Simulation summary

- amorphous InGaZnO4, O atom (bonded to 1 Ga and 3 Zn; to 1 Ga and 2 Zn without the defect; 3.26 Å from the defect) at an O vacancy holding one H (charge +1; as H on metal; the missing O was bonded to 1 In, 1 Ga and 2 Zn; nearest metals Ga at 1.9 Å, Zn at 2.3 Å, Zn at 2.4 Å, In at 2.5 Å and Zn at 3.2 Å): LAK on r²SCAN geometries (remark: such values missed their lab check; a learned potential made the glass) ¹⁷O quadrupolar coupling constant C_Q 2.18 MHz
- a-SiO2 slab with 4.1 surface OH per nm², reaction C8H11O3Si* + H* → C8H12O3Si at a full inhibitor layer of trimethoxy(phenyl)silane (bound by SiPh(OMe)3 + H* → SiC8H11O2* + CH4O; 2.1 per nm²), 1.45 nm² cell: r²SCAN+rVV10 (remark: this method missed its lab check on layers' densities and losses; one patch of a glass that a learned potential made; the reference surface relaxed to a lower form; the slab has a lower form) barrier height 1.75 eV, ΔEr (products adsorbed on the surface) 1.74 eV, reaction energy including product desorption 2.90 eV, energy of desorption of the volatile product 1.17 eV